According to ωB97M-V//ωB97X-D3(BJ), the gas-phase dissociative ionization e⁻ + NHtBu → tBu + NH⁺ + 2 e⁻ (parent molecule: tert-butylaminyl radical) (remark: not checked against measurements; a ground state's spin is unsure) has a 0 K thermochemical threshold energy of 16.74 eV.
According to CCSD(T)//ωB97X-D3(BJ), the gas-phase dissociative electron attachment e⁻ + Si(iBu)F2 → SiF2⁻ + iBu (remark: not checked against measurements) has a 0 K thermochemical threshold energy of 1.38 eV.
According to PBE0-D3(BJ)//ωB97X-D3(BJ), the gas-phase dissociative electron attachment e⁻ + Cu(acac)(NH3) → Cu(acac)⁻ + NH3 (acac: acetylacetonato) (remark: not checked against measurements) has a 0 K thermochemical threshold energy of 0.78 eV.
According to B2GP-PLYP-D3(BJ)//ωB97X-D3(BJ), the gas-phase ion-pair formation e⁻ + PhEt → Ph⁻ + C2H5⁺ + e⁻ (parent molecule: ethylbenzene) (remark: not checked against measurements) has a 0 K thermochemical threshold energy of 11.33 eV.
At the CCSD(T)//ωB97X-D3(BJ) level, the gas-phase dissociative ionization e⁻ + HNEt2 → CH3CHNHCH2CH3⁺ + H + 2 e⁻ (parent molecule: diethylamine) shows a 0 K thermochemical threshold energy of 9.08 eV.
At the CCSD(T)//ωB97X-D3(BJ) level, the gas-phase dissociative ionization e⁻ + AlCl2(NEtMe) → AlCl(NEtMe)⁺ (rearranged) + Cl + 2 e⁻ (remark: not checked against measurements) shows a 0 K thermochemical threshold energy of 11.73 eV.
According to CCSD(T)//ωB97X-D3(BJ), the gas-phase dissociative ionization e⁻ + SnMe3Br → SnMe2Br⁺ + CH3 + 2 e⁻ (remark: not checked against measurements) has a 0 K thermochemical threshold energy of 9.88 eV.
At the PBE0-D3(BJ)//ωB97X-D3(BJ) level, the gas-phase dissociative ionization e⁻ + MnCp(OH) → Mn(OH)⁺ + Cp + 2 e⁻ (remark: not checked against measurements) shows a 0 K thermochemical threshold energy of 10.66 eV.
At the r2SCAN-D4//ωB97X-D3(BJ) level, the gas-phase dissociative ionization e⁻ + BMeF → BF⁺ + CH3 + 2 e⁻ (remark: not checked against measurements) shows a 0 K thermochemical threshold energy of 13.05 eV.
At the ωB97M-V//ωB97X-D3(BJ) level, gas-phase negative ion formation via e⁻ + SiHF2I → SiHFI + F⁻ (remark: not checked against measurements) shows a 0 K thermochemical threshold energy of 3.35 eV.
At the PBE0-D3(BJ)//ωB97X-D3(BJ) level, the gas-phase ion-pair formation e⁻ + ZrCl2(OEt) → ZrCl2⁻ + OEt⁺ (rearranged) + e⁻ (remark: not checked against measurements) shows a 0 K thermochemical threshold energy of 10.21 eV.
According to r2SCAN-D4//ωB97X-D3(BJ), the gas-phase dissociative electron attachment e⁻ + SiF3(OEt) → SiF3⁻ + OEt (remark: not checked against measurements; a structure keeps a stray imaginary mode) has a 0 K thermochemical threshold energy of 2.88 eV.
According to CCSD(T)//ωB97X-D3(BJ), gas-phase negative ion formation via e⁻ + (CH2SiH3)2 → SiH3CHCH2SiH3 + H⁻ (parent molecule: 1,4-disilabutane) (remark: not checked against measurements) has a 0 K thermochemical threshold energy of 3.31 eV.
According to B2GP-PLYP-D3(BJ)//ωB97X-D3(BJ), the gas-phase ion-pair formation e⁻ + SiHMeCl2 → SiMeCl2⁺ + H⁻ + e⁻ (remark: not checked against measurements) has a 0 K thermochemical threshold energy of 10.55 eV.
According to CCSD(T)//ωB97X-D3(BJ), gas-phase negative ion formation via e⁻ + TiOI → TiO + I⁻ (remark: not checked against measurements; some of this molecule's thresholds have a large triples correction) has a 0 K thermochemical threshold energy of 0.33 eV.
According to B2GP-PLYP-D3(BJ)//ωB97X-D3(BJ), the gas-phase dissociative ionization e⁻ + NbCl4(SMe) → NbCl3(SMe)⁺ + Cl + 2 e⁻ (remark: not checked against measurements) has a 0 K thermochemical threshold energy of 10.38 eV.
At the CCSD(T)//ωB97X-D3(BJ) level, the gas-phase DEA reaction HfH2Cl + e⁻ → HfHCl⁻ + H (remark: not checked against measurements) shows a 0 K thermochemical threshold energy of 2.06 eV.
At the PBE0-D3(BJ)//ωB97X-D3(BJ) level, gas-phase negative ion formation via e⁻ + TiF3(NH3) → TiF2(NH3) + F⁻ (remark: not checked against measurements) shows a 0 K thermochemical threshold energy of 2.74 eV.
According to r2SCAN-D4//ωB97X-D3(BJ), the gas-phase dissociative ionization e⁻ + CFClI → CClI + F⁺ + 2 e⁻ (remark: not checked against measurements) has a 0 K thermochemical threshold energy of 21.97 eV.
At the ωB97M-V//ωB97X-D3(BJ) level, the gas-phase dissociative ionization e⁻ + GaMe2(OSiMe3) → GaMe2 + OSiMe3⁺ (rearranged) + 2 e⁻ (remark: not checked against measurements) shows a 0 K thermochemical threshold energy of 10.78 eV.
According to ωB97M-V//ωB97X-D3(BJ), the gas-phase dissociative ionization e⁻ + WO2Et2 → W(O)Et2 + O⁺ + 2 e⁻ (remark: not checked against measurements; a ground state's spin is unsure) has a 0 K thermochemical threshold energy of 21.33 eV.
According to PBE0-D3(BJ)//ωB97X-D3(BJ), the gas-phase DEA reaction MoF3Cl3 + e⁻ → MoF2Cl3⁻ + F (remark: not checked against measurements) has a 0 K thermochemical threshold energy of -0.95 eV.
According to PBE0-D3(BJ)//ωB97X-D3(BJ), the gas-phase ion-pair dissociation e⁻ + SiH3SiH → Si(SiH3)⁺ + H⁻ + e⁻ (remark: not checked against measurements) has a 0 K thermochemical threshold energy of 10.23 eV.
According to B2GP-PLYP-D3(BJ)//ωB97X-D3(BJ), the gas-phase DEA reaction WFCl3 + e⁻ → WFCl2⁻ + Cl (remark: not checked against measurements; a ground state's spin is unsure) has a 0 K thermochemical threshold energy of 2.43 eV.